DFT results

r2SCAN+rVV10 gives H-passivated Ge(111) slab, one H per top Ge atom, with 1.6 HCl per square nanometre adsorbed on it (1.25 nm² cell) (remark: a rebuilt layer, which a real surface needn't reach; from a provisional projection) a ⟨ICOHP⟩ of Cl–H bonds, added Cl bound to 1 H of -7.66 eV and a mean Cl-H bond order (ICOBI) for added Cl bonded to 1 H of 0.87.
r2SCAN+rVV10 gives α-quartz SiO2(10-10) with 7.6 vicinal silanols per nm², after adsorbing 1.5 HCl per nm² (1.31 nm² cell) (remark: from a provisional projection) a ⟨ICOHP⟩ of Cl–H bonds, added Cl bound to 1 H of -7.26 eV and a mean Cl-H bond order (ICOBI) for added Cl bonded to 1 H of 0.77.